We ran DFT-r2SCAN on rhombohedral TaBiCa₂O₆ in R3 and found that its net magnetic moment μ is 0.0 Bohr magnetons per atom. When hexagonal Ni₃Ba₂Rb₂O₉ in P-6m2 is calculated with r²SCAN+U, the calculated band gap E_g is 1.8 eV. When orthorhombic Hf₂Sc₄C₄IBr in Pmma is calculated with DFT-r2SCAN, the mass per unit volume is 6.88 g/cm³, the ΔE vs. competing phases is 26 meV/atom, the crystal binding energy relative to isolated atoms is 6.21 eV/atom and the N(E_F) is 0.24 per eV per atom. When trigonal Hf₆SrCsN₉ in P312 is calculated with DFT-r2SCAN, the E_form is -1.7 eV/atom.